{"formula": "AlPd3", "sg": "Pm-3m", "xc": "rMS-RPBEl", "calculated band gap E_g [eV]": 0.00}
{"formula": "CsAgTe", "sg": "P-6m2", "xc": "PET-OMAD-S (machine-learned potential)", "compression modulus [GPa]": 25}
{"formula": "LaRhP", "sg": "P63/mmc", "xc": "SevenNet-0 (machine-learned potential)", "lowest optical phonon frequency at Γ (imaginary shown as negative) [cm⁻¹]": 41.99}
{"formula": "ordered Cd0.5Mg0.5S0.75Se0.25", "sg": "Amm2", "xc": "PBEsol", "remark": "without LO-TO splitting", "ω_max(Γ) [cm⁻¹]": 335}
{"formula": "hexagonal InFeO3", "case": "under 3 GPa pressure", "xc": "r2SCAN", "remark": "not the ground state", "magnetic moment [μB/atom]": 1.00}
{"formula": "Mg2Cd3S4Te", "sg": "R3m", "xc": "MACE-MPA-0 (machine-learned potential)", "compression modulus [GPa]": 46}
{"formula": "Ti4Mo3Cu", "sg": "Pmmm", "xc": "MACE-MPA-0 (machine-learned potential)", "remark": "without LO-TO splitting", "ω_max(Γ) [cm⁻¹]": 228}
{"formula": "PdNiSi2", "sg": "Pmm2", "xc": "r2SCAN", "density of states N(E) averaged over approximately E_F ± 0.2 eV [states/eV per atom]": 0.269, "average electron speed at the Fermi level [10⁵ m/s]": 6.522, "direction-averaged Drude plasma frequency [eV]": 5.324, "ρ_0λ averaged over transport directions [10⁻¹⁶ Ω m²]": 13.37}
{"formula": "Mg3Pt2PdGa3", "sg": "P-62m", "xc": "AM05", "remark": "doubtful", "density of states N(E) averaged over approximately E_F ± 0.2 eV [states/eV per atom]": 0.297}
{"formula": "Ba2Ag5LaSe5S", "sg": "Cm", "case": "-0.5% biaxial strain in the (010) plane", "xc": "r2SCAN", "strain energy per atom [meV/atom]": 0.344, "average in-plane normal stress (+ tensile, − compressive) [GPa]": -0.426}
{"formula": "Ta6O", "sg": "C2/m", "case": "(001) biaxial strain, ε = +1.2%", "xc": "SevenNet-0 (machine-learned potential)", "remark": "without LO-TO splitting", "ω_max(Γ) [cm⁻¹]": 345}
{"formula": "ordered Mg0.75Hg0.25S0.5Se0.5", "sg": "Pmm2", "xc": "PET-OMAD-S (machine-learned potential)", "formation energy per atom [eV per atom]": -1.02}
{"formula": "Au2In2BiSb", "sg": "R3m", "xc": "SevenNet-l3i5 (machine-learned potential)", "remark": "without LO-TO splitting", "ω_max(Γ) [cm⁻¹]": 119}
{"formula": "Al3As2Bi", "sg": "Imm2", "xc": "PBEsol", "remark": "without LO-TO splitting", "ω_max(Γ) [cm⁻¹]": 349}
{"formula": "SrAgSi", "sg": "P63/mmc", "xc": "PET-OMat-S (machine-learned potential)", "volume [A^3/atom]": 25.5}
{"formula": "BaMgAg", "sg": "P-6m2", "xc": "PBEsol", "compression modulus [GPa]": 27}